Compound  Space group  Case  Theory  Remark  Result
amorphous HfO2 with 6.7 OH per nm²  -  C atom (in C3H7Cl2Si; bonded to 2 H and 2 C) of reacted Si(nPr)Cl3 (split into C3H7Cl2Si (on O) and Cl (on Hf)), coverage 0.84 per nm²  r²SCAN+rVV10  one small patch, and a learned potential made the glass; other products may be lower  bond length C-H 1.09 Å; shortest bond length C-C 1.52 Å; longest bond length C-C 1.53 Å; height above the adsorbate-free surface's top heavy atom 4.4 Å
CuHf₂Sb₃  P4̄m2  crystal structure from r2SCAN  GGA-PBEsol  -  ballistic conductance per area (across the (001) plane) 0.280 ×10¹⁵ S/m²; ballistic conductance per area (across the (100) plane) 0.500 ×10¹⁵ S/m²; ballistic conductance per area (across the (110) plane) 0.467 ×10¹⁵ S/m²; ballistic conductance per area (across the (101) plane) 0.473 ×10¹⁵ S/m²; ballistic conductance per area (across the (111) plane) 0.458 ×10¹⁵ S/m²
reaction of adsorbed HI with adsorbed Cl to form adsorbed HCl and adsorbed I on tungsten (110)  -  -  rev-vdW-DF2  this method missed its lab check  activation barrier from the separately adsorbed reactants 0.21 eV
EtSH adsorbed on amorphous SiO2 with 4.1 Si-CH3 per nm²  -  intact molecule, surface coverage 0.69 nm^-2  RPA@PBEsol//r²SCAN+rVV10  not checked against measurements; one small patch, and a learned potential made the glass  adsorption energy (negative if bound) -0.39 eV